## dried a-SiO$_{2}$ with strained, exposed Si atoms and 1.4 free OH groups per nm², C atom (in CH3O; bonded to 3 H and O) of reacted Hf(OMe)4 (split into C3H9HfO3 (on O and Si) and CH3O (on Si)), at a coverage of 0.69/nm²
r2SCAN+rVV10 results
remark: one small patch, and a learned potential made the glass; the surface is metastable, as it has a lower form; other products may be lower
d_C-H: 1.09 angstrom
d_C-O: 1.44 angstrom
height relative to the topmost heavy atom of the surface before adsorption: -1.1 angstrom

## bare Ru(0001) surface, C atom (in C13H17HfO; bonded to H, 2 C and Hf, and to Ru of the surface; one of 2 alike) of reacted Hf(MeCp)2Me(OMe) (split into C13H17HfO (on Ru) and CH3 (on Ru)), at a coverage of 0.63/nm²
r2SCAN+rVV10 results
remark: other products may be lower
d_C-H: 1.13 angstrom
minimum bond distance r$_{min}$(C–C): 1.43 angstrom
longest C–C bond: 1.44 angstrom
d_C-Hf: 2.49 angstrom
length of the C-Ru bond to the substrate: 2.42 angstrom
height relative to the topmost heavy atom of the surface before adsorption: 2.5 angstrom

## bare NiSi(010), in the setting Pnma, whose b is the shortest axis, C atom (bonded to 3 H and Pt; C-Pt 2.11 Å) of intact adsorbed Pt(MeCp)Me3, coverage 0.89 per nm²
r2SCAN+rVV10 results
remark: the thin slab distorts; the surface is metastable, as it has a lower form; partly dissociated, with a bond stretched by over 18%; at best metastable, as a reacted form is lower
d_C-H: 1.09 angstrom
height relative to the topmost heavy atom of the surface before adsorption: 4.7 angstrom

## bare W(110), C atom (bonded to H and 2 C, and to 2 W of the surface) of intact adsorbed hexafluoroacetylacetone (enol), coverage 0.88 per nm²
r2SCAN+rVV10 results
d_C-H: 1.08 angstrom
minimum bond distance r$_{min}$(C–C): 1.47 angstrom
longest C–C bond: 1.48 angstrom
shortest C(adsorbate)–W(surface) bond length: 2.42 angstrom
longest C–W(surf) bond length: 2.57 angstrom
height relative to the topmost heavy atom of the surface before adsorption: 2.1 angstrom